| compound | symmetry | case | functional | remark | Hall carrier concentration nH at 295 K (from the magnitude of the mean RH) [×10²² cm⁻³] | μH(295 K) per nm of mean free path [cm2/V·s] |
|---|---|---|---|---|---|---|
| B2 LuIr | Pm-3m | r2SCAN structure | r2SCAN with spin–orbit coupling + Boltzmann transport with a constant mean free path | the same calculation in r2SCAN missed its lab check; the mean Hall coefficient's sign depends on the scattering that is assumed | 1.90 | 1.14 |
| LaOs4B4 | P42/n | r2SCAN structure | PBEsol + Boltzmann transport with a constant mean free path | the same calculation in r2SCAN missed its lab check | 2.02 | 1.50 |
| ScCu2Si2 | I4/mmm | r2SCAN structure | LAK + Boltzmann transport with a constant mean free path | the same calculation in r2SCAN missed its lab check | 3.85 | 0.878 |
| PtTe2 | P-3m1 | r2SCAN structure | r2SCAN with spin–orbit coupling + Boltzmann transport with a constant mean free path | the same calculation in r2SCAN missed its lab check; without dispersion, so weakly bound layers or chains may lie too far apart | 0.625 | 4.17 |
| CaIrSn₂ | Cmcm | crystal structure from r2SCAN, cell edges a, c, b in order of increasing length | LAK + Boltzmann transport with a constant mean free path | the same calculation in r2SCAN missed its lab check | 1.73 | 1.74 |
| Rh3Pb2S2 | R-3m | r2SCAN structure | LAK + Boltzmann transport with a constant mean free path | the same calculation in r2SCAN missed its lab check | 1.33 | 1.96 |
| monoclinic NbTe2 | C2/m | r2SCAN structure, axes b < c < a | r2SCAN with spin–orbit coupling + Boltzmann transport with a constant mean free path | the same calculation in r2SCAN missed its lab check; without dispersion, so weakly bound layers or chains may lie too far apart; so anisotropic that a polycrystal's value can lie far from the mean | 1.19 | 1.13 |
| Y₃Cu₄Si₄ | Immm | r2SCAN-relaxed structure, a < b < c | PBEsol + Boltzmann transport with a constant mean free path | the same calculation in r2SCAN missed its lab check; so anisotropic that a polycrystal's value can lie far from the mean | 0.796 | 2.70 |
| theta-Ni2Si | P63/mmc | r2SCAN structure | PBEsol + Boltzmann transport with a constant mean free path | the same calculation in r2SCAN missed its lab check; the lattice has imaginary phonons at 295 K in one or more functionals | 9.76 | 0.794 |
| Pt5TlP | P4/mmm | r2SCAN structure | PBEsol + Boltzmann transport with a constant mean free path | the same calculation in r2SCAN missed its lab check | 1.11 | 2.17 |
| LaRhGe₃ | I4mm | DFT-r2SCAN optimised crystal structure | HSE06 + Boltzmann transport with a constant mean free path | the same calculation in r2SCAN missed its lab check | 4.80 | 0.655 |
| TiP-type ZrAs | - | DFT-r2SCAN optimised crystal structure | LAK + Boltzmann transport with a constant mean free path | the same calculation in r2SCAN missed its lab check | 0.637 | 3.62 |